First-principles data

compound & space group & system & method & remark & conductance per unit width in the ballistic limit [G₀/nm] & ballistic conductance per unit cross-sectional area [×10¹⁵ S/m²] & ballistic conductance per unit area normalised by its bulk value & ratio of electrical conductivity to that of the bulk for a common constant relaxation time \\
\hline
Re & P6₃/mmc, #194 & free-standing (0001) slab, 0.89 nm thick,, 4-monolayer film, J ∥ [112̄0], 300 K & PBEsol on rescaled r2SCAN geometries & not checked against measurements & 13.0 & 1.13 & 0.981 & 1.23 \\